Simulation summary

O substituting for F in CuRhF6 in P-31c (8.33% O) was studied in AM05 (remark: doubtful: the cells may differ in a second way, such as a distortion that only some of them made, so their differences needn't come from the stated change), where its calculated largest spacing between adjacent energy levels near the Fermi level equals 0.970 eV and its calculated highest occupied to lowest unoccupied eigenvalue gap equals 0.086 eV.
Within DFT (PBEsol), GaPd₂Mg in #123 (remark: doubtful) is found to have a D(E) averaged from about 0.4 eV below to about 0.4 eV above EF of 0.367 states/eV per atom.
Within HSEsol, Hf2Zr4Pt3AuNi2Al6 in Cm is found to have a D(E) averaged from about 0.4 eV below to about 0.4 eV above EF of 0.270 states/eV per atom.
Al₂Lu₆N in #225 was studied in r²SCAN+SOC, where its formation energy per atom equals -0.6 eV atom⁻¹.
Within hybrid DFT (HSE06), the (110) surface of La5Ga4Al in P4/mmm (10.5 Å film) (remark: doubtful: it includes the strain energy of another functional's geometry) is found to have a surface energy γ of 0.9 J m-2.
Within MS-B86bl, S substituting for Br in AcHBrI in R3m (1 in 7) is found to have a total spin moment ms of the cell of 0.999 Bohr magnetons and a maximum atom-resolved spin moment of 0.421 Bohr magnetons.
Within HSE12s, the (110) surface of HfGeO4 in I41/amd (11.8 Å film) is found to have an E_vac − E_CBM of 3.6 eV.
A slab cut parallel to the (100) plane of MoWTa (thickness ~13 Å, Ti replacing the outermost Mo atoms) was studied in DFT (r2SCAN), where its D(E) averaged from about 0.2 eV below to about 0.2 eV above EF equals 0.864 states/eV per atom.
The (110) surface of La4SbSe2S in Imma (9.1 Å film) was studied in DFT (r2SCAN), where its workfunction equals 2.6 eV.
Within MACE-MPA-0 (machine-learned potential), In₂Ti₃Se₆ in #12 is found to have a lowest ω_opt(Γ) (< 0 if imaginary) of 36.46 cm-1.
Within DFT (PBEsol), Mo₈W₃Ta in #71 is found to have a D(E) averaged from about 0.4 eV below to about 0.4 eV above EF of 0.541 states/eV per atom, a Hill shear modulus of 130.0 GPa, a VRH Young's modulus of 338.6 GPa, a ν_VRH of 0.302, a longitudinal wave speed cL in a polycrystal of 5.866 km/s and a polycrystalline shear wave velocity of 3.124 km/s.
Within DFT (r2SCAN), Pb_Ti in TiCaF₅ in #15 (16.7% Pb doping) is found to have a total spin moment ms of the cell of 4 Bohr magnetons and a maximum atom-resolved spin moment of 0.700 Bohr magnetons.
Within hybrid DFT (HSE06), InAu₆Pd in #69 is found to have a calculated energy band gap of 0.0 eV.
A slab cut parallel to the (11-20) plane of AlGa₂Ni₂ (~8 Å thick, indexed on the ordered crystal's axes) was studied in MS-B86bl, where its D(E) averaged from about 0.2 eV below to about 0.2 eV above EF equals 0.419 states/eV per atom.
Within DFT (r2SCAN), neutral Ir_La (4-fold site) in AuIrLa₃ in #63 (supercell size: 30 atoms) is found to have a mean radial shift ⟨Δr⟩ of the defect's first neighbours (negative if inward) of -0.258 Å and a max. displacement of host atoms of 0.782 Å.
A neutral S-on-Ge antisite in Sn2GeS3Se3 in P3m1 (36-atom cell) was studied in optB86b-vdW, where its calculated largest spacing between adjacent energy levels near the Fermi level equals 0.276 eV and its calculated highest occupied to lowest unoccupied eigenvalue gap equals 0.276 eV.
Within DFT (PBEsol), neutral V_Hg (next to 1 Se and 3 Te) in ordered Hg₀.₅Zn₀.₅Se₀.₂₅Te₀.₇₅ in #156 (32-atom host supercell, chemical potentials taken from the elemental phases) (remark: doubtful) is found to have an E_form of 1.1 eV.
Bi_Te (site 2 of 4) in Mo₂TiSe₂Te₄ in #156 (1/16 substitution) was studied in r²SCAN+rVV10, where its a equals 3.514 Å, its c-axis lattice parameter equals 21.24 Å, its doped-site bond distance d_avg, averaged over the 3 nearest neighbours equals 2.886 Å and its ΔV_atom/V_atom equals -0.119 %.
ordered CsLiSe₀.₂₅S₀.₇₅ in #8 was studied in hybrid DFT (HSE06), where its volumetric mass density equals 2.792 g/cm^3, its mean nearest-neighbor separation equals 2.644 Å, its a equals 10.55 Å, its cell parameter along the b axis equals 10.59 Å, its c-axis lattice parameter equals 8.256 Å and its conventional-cell β equals 108.6 deg.
Within optB88-vdW, Y₃Mg₈Ca in #156 is found to have a D(E) averaged from about 0.4 eV below to about 0.4 eV above EF of 0.997 states/eV per atom.
Within hybrid DFT (HSE06), neutral Oᵢ in Cu₂YCa₂ in #127 (supercell size: 30 atoms) is found to have a D(E) averaged from about 0.4 eV below to about 0.4 eV above EF of 0.521 states/eV per atom.
Within DFT (PBEsol), Zn₃Cu₂Ta (110) in #123 (film thickness 8.0 Å) is found to have a surface energy γ of 1.8 J m-2.
Neutral V_Mn in perovskite Mn₂CrSbO₆ (supercell size: 40 atoms) was studied in r²SCAN+rVV10 (remark: not the ground state), where its total spin moment ms of the cell equals 45 Bohr magnetons and its maximum atom-resolved spin moment equals 4.350 Bohr magnetons.
Within PBEsol+DMFT, PtMo₃S₄Te₄ in #160 is found to have a long-time d-shell moment in the paramagnet (maximum over sites) of 0.000 Bohr magnetons, a largest unscreened (instantaneous) d-shell local moment of 1.731 Bohr magnetons and a mass enhancement factor of 1.029.